formula; space group; case; method; remark; result
alpha-quartz GeO2; P3121; Sn migration by the interstitial mechanism, path: the lowest for long-range travel along one line, charge +4; r2SCAN; "depends on the cell's size; a rival form or path lies close; not checked against measurements"; "migration volume ΔV_m = ∂E_m/∂P 4.0 Å^3; ∂E_m/∂ε_biax in the (001) plane, tensile strain positive -13 meV/%; minimum strain derivative of the migration barrier over orientations, uniaxial stress along [100] (tensile strain positive) -36 meV/%; largest (most positive) strain coefficient of the migration energy among orientations, under uniaxial tension along [100] 12 meV/%"
zinc-blende InP; F-43m; S migration by the vacancy mechanism, path: the lowest for long-range travel, on P's site, paired with a vacancy of P, charge +2; PBEsol; "the pair may not be bound; the same calculation in r2SCAN missed its lab check"; "migration volume ΔV_m = ∂E_m/∂P 6.8 Å^3; strain derivative of the migration barrier for biaxial strain in the (001) plane (tensile positive), minimum over orientations -113 meV/%; strain derivative of the migration barrier for biaxial strain in the (001) plane (tensile positive), maximum over orientations 136 meV/%; minimum strain derivative of the migration barrier over orientations, uniaxial stress along [110] (tensile strain positive) -84 meV/%; largest (most positive) strain coefficient of the migration energy among orientations, under uniaxial tension along [110] 74 meV/%"
rhombohedral LaAlO₃; #167; migration of the Zn interstitial, path: the lowest for long-range travel, charge +2; PBEsol; "rough, as the host's stress is far from linear; not checked against measurements"; "migration volume ΔV_m = ∂E_m/∂P 3.2 Å^3; ∂E_m/∂ε_biax in the (001) plane, tensile strain positive -220 meV/%; minimum strain derivative of the migration barrier over orientations, uniaxial stress along [100] (tensile strain positive) -330 meV/%; largest (most positive) strain coefficient of the migration energy among orientations, under uniaxial tension along [100] 123 meV/%"
theta-TaN; -; migration of the Au(Ta)–V(Ta) pair, path: the lowest for long-range travel within one plane; PBEsol; "a rival form or path lies close; not checked against measurements"; "migration volume ΔV_m = ∂E_m/∂P 1.0 Å^3; ∂E_m/∂ε_biax in the (001) plane, tensile strain positive -103 meV/%; minimum strain derivative of the migration barrier over orientations, uniaxial stress along [100] (tensile strain positive) -101 meV/%; largest (most positive) strain coefficient of the migration energy among orientations, under uniaxial tension along [100] 87 meV/%"
Nb; -; migration of the Ru(Nb)–V(Nb) pair, path: the lowest for long-range travel; r2SCAN; "a loosely converged saddle; an unconfirmed saddle; the same calculation in PBEsol missed its lab check"; "migration volume ΔV_m = ∂E_m/∂P 0.6 Å^3; strain derivative of the migration barrier for biaxial strain in the (110) plane (tensile positive), minimum over orientations -51 meV/%; strain derivative of the migration barrier for biaxial strain in the (110) plane (tensile positive), maximum over orientations 45 meV/%; strain sensitivity of the diffusion (migration) barrier, ∂E_m/∂ε, uniaxial stress along [100], tension positive -2 meV/%"
wurtzite BeO; -; migration of the Cl(O)–V(O) pair, path: the lowest for long-range travel within one plane, charge +1; HSE06; "a rival form or path lies close; not checked against measurements"; "migration volume ΔV_m = ∂E_m/∂P 4.7 Å^3; ∂E_m/∂ε_biax in the (001) plane, tensile strain positive -129 meV/%; minimum strain derivative of the migration barrier over orientations, uniaxial stress along [100] (tensile strain positive) -100 meV/%; largest (most positive) strain coefficient of the migration energy among orientations, under uniaxial tension along [100] 17 meV/%"